Calculated properties

Calculations on Pt<sub>2</sub>RhSe<sub>6</sub> in C2/m with r2SCAN+rVV10 yield a layer spacing in the crystal of 5.03 Å and a shortest contact between layers of 3.24 Å.